DFT results

At the PBEsol level, Ru$_4$ZrMg (F$\bar{4}$3m, #216) shows a polycrystalline Poisson's ratio ν (Hill average) of 0.393, a longitudinal acoustic velocity (polycrystalline average) of 5.544 km/s, a shear sound speed (polycrystalline) of 2.329 km/s and an elastic Debye temperature θ$_D$ of 312.9 K.
At the PET-OMat-S (machine-learned potential) level, GaAgPdBa (R3m, #160) shows a G$_H$ of 15.98 GPa, a VRH Young's modulus of 43.10 GPa, a C$_{11}$ of 82.67 GPa, a C$_{12}$ of 50.80 GPa, a C$_{13}$ of 27.44 GPa and a C$_{33}$ of 62.94 GPa.
According to LDA, CrB$_2$ (R$\bar{3}$m, #166) (remark: doubtful: it includes the strain energy of another functional's geometry) has a formation energy from the elements of -0.46 eV per atom. Experimentally, CrB2 (C32, hexagonal, P6/mmm) has a formation enthalpy of -31 kcal/mol.
At the AM05 level, Sc$_2$AsTe (R$\bar{3}$m, #166) shows an atomic volume of 22.2 Å^3/atom.
At the rVV10 level, ordered Hf$_{0.8}$Ti$_{0.2}$S$_{1.2}$Se$_{0.8}$ (P3m1, #156) (-1% uniaxial strain along [1-100]) shows a calculated energy gap of 0.26 eV.
At the r2SCAN+rVV10 level, Al$_2$Zr$_5$ (C2/m, #12) (at 6 GPa) shows an atomic volume of 19.6 Å^3/atom.
According to PET-OMAD-S (machine-learned potential), ordered Ta$_{0.5}$Nb$_{0.5}$N (Cmc2$_1$, #36) has a compression modulus of 306 GPa.
According to HSE06, HfZr2Pt3Sn3 (Amm2) has a calculated energy gap of 0.00 eV.
At the PET-MAD-S 1.6 (machine-learned potential) level, TlKRb$_2$I$_4$ (P2/m, #10) (+2.4% uniaxial strain along [100]) shows an atomic volume of 47.6 Å^3/atom.
According to PBEsol+SOC, Fe$_2$LaSi$_2$ (I4/mmm, #139) has a calculated energy gap of 0.00 eV.
At the r²SCAN level, Sc$_2$O$_2$Se (P$\bar{3}$m1, #164) shows a compression modulus of 137 GPa.
According to r2SCAN+rVV10, Tl$_3$Ca$_3$SeS$_2$Cl$_3$ (Cm, #8) (remark: without LO-TO splitting) has a highest optical phonon frequency at Γ of 255 cm⁻¹.